Computed values

With r2SCAN with the RPA's correction, we obtain for Zr5Al13Ge2 (space group C2/m) a mean energy of a set of vacancies with the RPA's correction of 1.95 eV.
With r2SCAN with the RPA's correction, we obtain for ErTmAu2 (space group Fm-3m) a mean energy of a set of vacancies with the RPA's correction of 1.36 eV.